amorphous SiO2 with 4.1 OH per nm², band of the C-C stretch of CH3 bonded to C (mixed with the N-C stretch of CH2 bonded to C and N; the lower in wavenumber of 2 such; one mode per cell) at the reacting site after the step (O)2Hf(NEtMe)2* + H2O → (O)2Hf(NEtMe)(OH)* + HNEtMe (earlier: Hf(NEtMe)4 binds at O-H and loses NEtMe as HNEtMe, then the grafted group loses NEtMe as HNEtMe to another O-H), 1.5 nm² cell by r2SCAN+rVV10 (remark: such values missed their lab check in r2SCAN+rVV10; one small patch, and a learned potential made the glass; the product may have lower forms) -> harmonic vibrational frequency 898 cm-1, harmonic vibrational frequency upon H-to-D isotopic substitution 744 cm-1